1. Ba3ZrCr2O9 (P-3m1, trigonal), neutral Cr vacancy defect (VCr), 30-atom supercell: BEEF-vdW density of states within about 0.4 eV of the Fermi level 0.335 states/eV per atom, spin polarisation near the Fermi level 62.68 %, net spin moment of the cell 2 μB, largest spin moment on one atom 1.165 μB
2. Ba3CaLa2N4 (Pm, monoclinic): vdW-DF-cx density of states within about 0.4 eV of the Fermi level 0.290 states/eV per atom